Computed values

Calculations on the product complex of the gas-phase ligand exchange RhCl3 + Al(CH3)3 → Rh(CH3)Cl2 + Al(CH3)2Cl (singlet) with PBE0-D3(BJ)//ωB97X-D3(BJ) (remark: not checked against measurements; a ground state's spin is unsure) yield a ΔH(298 K) relative to separated reactants of -352.8 kJ mol⁻¹.
With PBE0-D3(BJ)//ωB97X-D3(BJ), we obtain for the gas-phase oxidative addition WCp2 + H2O → WHCp2(OH) (remark: the same calculation in ωB97M-V missed its lab check on activation energies; strong spin-orbit coupling is left out) a singlet TS enthalpy relative to isolated reactants (T = 298 K) of 19.8 kJ mol⁻¹.